{"formula": "gallium arsenide", "case": "substitutional Cl on the As site, overall spin moment 0 μB when the defect charge is +2, 1 μB when it is +1", "xc": "HSE06 + one-dimensional multiphonon theory", "remark": "one charge is never the lowest (negative U); from an extrapolated curve; such values missed their lab check badly, and real capture can be far faster", "hole capture cross-section σp at 300 K via direct multiphonon emission, defect charge q = +1 before capture [cm²]": 1.4e-19, "hole capture cross-section σp at 150 K via direct multiphonon emission, defect charge q = +1 before capture [cm²]": 1.4e-22, "hole capture cross-section σp at 450 K via direct multiphonon emission, defect charge q = +1 before capture [cm²]": 2.5e-18, "Cp (300 K, direct multiphonon capture, defect charge q = +1 before capture) [cm³/s]": 2.1e-12, "local Arrhenius activation energy of the cross-section for capturing a hole at charge +1, near 300 K [eV]": 0.21}
{"formula": "zircon-type ZrSiO4", "case": "Si vacancy, M_tot = 0 μ_B at q = -2, M_tot = 1 μ_B at q = -3, metastable state at q = -2", "xc": "HISS + one-dimensional multiphonon theory with HSE06 coupling", "remark": "one charge is never the lowest (negative U); a lower electronic state was found; one vibration describes it poorly; the carrier moves to other atoms on the way, and a lower barrier may exist; the repulsion is overstated; such values missed their lab check badly, and real capture can be far faster", "direct MPE electron capture cross section at 300 K (initial charge -2) [cm²]": 3.8e-23}
{"formula": "rutile tin dioxide", "case": "substitutional Fe on the Sn site, overall spin moment 4 μB when the defect charge is 0, 5 μB when it is -1", "xc": "HSE06 + one-dimensional multiphonon theory", "remark": "other routes probably dominate; such values missed their lab check badly, and real capture can be far faster", "direct MPE electron capture cross section at 300 K (initial charge 0) [cm²]": 1.8e-20, "direct MPE electron capture cross section at 150 K (initial charge 0) [cm²]": 1.3e-20, "direct MPE electron capture cross section at 450 K (initial charge 0) [cm²]": 2.8e-20, "direct multiphonon rate coefficient for electron capture at T = 300 K into the defect with initial charge q = 0 [cm³/s]": 4.3e-13, "Eσ for electron capture near 300 K, initial charge state q = 0 [eV]": 0.03}
{"formula": "gallium nitride", "case": "defect pair of substitutional F on the N site and substitutional S on the N site, M_tot = 0 μ_B at q = +3, M_tot = 1 μ_B at q = +2, metastable state at q = +3", "xc": "HSE06 + one-dimensional multiphonon theory", "remark": "one charge is never the lowest (negative U); the pair isn't bound at some charges; one vibration describes it poorly; from an extrapolated curve; near or past the s-wave limit, so it only shows fast capture; such values missed their lab check badly, and real capture can be far faster", "direct MPE electron capture cross section at 300 K (initial charge +3) [cm²]": 1e-11, "direct MPE electron capture cross section at 150 K (initial charge +3) [cm²]": 2.4e-11, "direct MPE electron capture cross section at 450 K (initial charge +3) [cm²]": 5.8e-12, "direct multiphonon rate coefficient for electron capture at T = 300 K into the defect with initial charge q = +3 [cm³/s]": 0.00027, "Eσ for electron capture near 300 K, initial charge state q = +3 [eV]": -0.03}
{"formula": "silicon", "case": "defect pair of substitutional Zn and a F interstitial, overall spin moment 2 μB when the defect charge is +1, 1 μB when it is 0", "xc": "HSE06 + one-dimensional multiphonon theory", "remark": "the spin is unsure; such values missed their lab check badly, and real capture can be far faster", "hole capture cross-section σp at 300 K via direct multiphonon emission, defect charge q = 0 before capture [cm²]": 1.4e-14, "hole capture cross-section σp at 150 K via direct multiphonon emission, defect charge q = 0 before capture [cm²]": 1.4e-14, "hole capture cross-section σp at 450 K via direct multiphonon emission, defect charge q = 0 before capture [cm²]": 1.2e-14, "Cp (300 K, direct multiphonon capture, defect charge q = 0 before capture) [cm³/s]": 2.2e-07, "local Arrhenius activation energy of the cross-section for capturing a hole at charge 0, near 300 K [eV]": -0.01}
{"formula": "4H-silicon carbide", "sg": "No. 186", "case": "defect pair of substitutional Sc on the Si site and a C self-interstitial, k configuration on the Si sublattice, M(q = +3) = 0 μ_B, M(q = +2) = 1 μ_B", "xc": "r2SCAN + one-dimensional multiphonon theory with HSE06 coupling", "remark": "the same atoms are lower as another defect; one charge is never the lowest (negative U); an unsure charge correction; one charge would lose its carrier to a band; the repulsion is overstated; such values missed their lab check badly, and real capture can be far faster", "hole capture cross-section σp at 300 K via direct multiphonon emission, defect charge q = +2 before capture [cm²]": 4.2e-23}
{"formula": "antiferrodistortive STO", "case": "substitutional Cu on the Ti site, overall spin moment 2 μB when the defect charge is -1, 1 μB when it is -2", "xc": "HSE06 + one-dimensional multiphonon theory", "remark": "depends on the cell's size; may include a distortion of the host itself; from an extrapolated curve; depends on where the coupling is taken; such values missed their lab check badly, and real capture can be far faster", "direct MPE electron capture cross section at 300 K (initial charge -1) [cm²]": 1.6e-18, "direct MPE electron capture cross section at 150 K (initial charge -1) [cm²]": 5.8e-19, "direct MPE electron capture cross section at 450 K (initial charge -1) [cm²]": 4.7e-18, "direct multiphonon rate coefficient for electron capture at T = 300 K into the defect with initial charge q = -1 [cm³/s]": 1.9e-11, "Eσ for electron capture near 300 K, initial charge state q = -1 [eV]": 0.06}
{"formula": "alpha-aluminum oxide", "case": "defect pair of substitutional Mg on the Al site and a H interstitial, M_tot = 1 μ_B at q = +1, M_tot = 0 μ_B at q = 0, metastable state at q = +1", "xc": "HISS + one-dimensional multiphonon theory with HSE06 coupling", "remark": "one charge is never the lowest (negative U); such values missed their lab check badly, and real capture can be far faster", "hole capture cross-section σp at 300 K via direct multiphonon emission, defect charge q = 0 before capture [cm²]": 6.9e-17}
{"formula": "rutile titanium dioxide", "sg": "No. 136", "case": "substitutional Co on the Ti site, overall spin moment 4 μB when the defect charge is -1, 3 μB when it is -2", "xc": "HSE06 + one-dimensional multiphonon theory", "remark": "the spin is unsure; depends on the cell's size; the host also self-traps holes; other routes probably dominate; depends on where the coupling is taken; such values missed their lab check badly, and real capture can be far faster", "hole capture cross-section σp at 300 K via direct multiphonon emission, defect charge q = -2 before capture [cm²]": 5.1e-19, "hole capture cross-section σp at 150 K via direct multiphonon emission, defect charge q = -2 before capture [cm²]": 5.7e-19, "hole capture cross-section σp at 450 K via direct multiphonon emission, defect charge q = -2 before capture [cm²]": 5.5e-19, "Cp (300 K, direct multiphonon capture, defect charge q = -2 before capture) [cm³/s]": 3.7e-12, "local Arrhenius activation energy of the cross-section for capturing a hole at charge -2, near 300 K [eV]": 0.00}
{"formula": "zinc oxide", "case": "substitutional As on the O site, overall spin moment 0 μB when the defect charge is +3, 1 μB when it is +2", "xc": "HSE06 + one-dimensional multiphonon theory", "remark": "it has rearranged away from the named sites; the same atoms are lower as another defect; a lower electronic state was found; one charge is never the lowest (negative U); one vibration describes it poorly; from an extrapolated curve; other routes probably dominate; such values missed their lab check badly, and real capture can be far faster", "direct MPE electron capture cross section at 300 K (initial charge +3) [cm²]": 2.9e-15, "direct MPE electron capture cross section at 150 K (initial charge +3) [cm²]": 7.3e-17, "direct MPE electron capture cross section at 450 K (initial charge +3) [cm²]": 1.1e-14, "direct multiphonon rate coefficient for electron capture at T = 300 K into the defect with initial charge q = +3 [cm³/s]": 6.9e-08, "Eσ for electron capture near 300 K, initial charge state q = +3 [eV]": 0.10}
{"formula": "alpha-quartz SiO2", "sg": "P3221", "case": "P on Si's site next to a vacancy of Si, net spin 2 μB at charge +1 and 1 μB at charge 0", "xc": "HSE06 + one-dimensional multiphonon theory", "remark": "one vibration describes it poorly; from an extrapolated curve; other routes probably dominate; such values missed their lab check badly, and real capture can be far faster", "direct MPE electron capture cross section at 300 K (initial charge +1) [cm²]": 8.5e-15, "direct MPE electron capture cross section at 150 K (initial charge +1) [cm²]": 1.5e-14, "direct MPE electron capture cross section at 450 K (initial charge +1) [cm²]": 7.2e-15, "direct multiphonon rate coefficient for electron capture at T = 300 K into the defect with initial charge q = +1 [cm³/s]": 1.4e-07, "Eσ for electron capture near 300 K, initial charge state q = +1 [eV]": -0.02}
{"formula": "beta-silicon nitride", "case": "defect pair of a Si antisite on the N site and a H interstitial, nitrogen site having 3 silicon neighbours, mean distance 1.74 Å, excess of spin-up over spin-down worth 0 μB at charge +2 and 1 μB at charge +1, charge +2 relaxed to a metastable form", "xc": "r2SCAN + one-dimensional multiphonon theory with HSE06 coupling", "remark": "one charge is never the lowest (negative U); the pair isn't bound at some charges; such values missed their lab check badly, and real capture can be far faster", "hole capture cross-section σp at 300 K via direct multiphonon emission, defect charge q = +1 before capture [cm²]": 4.4e-19}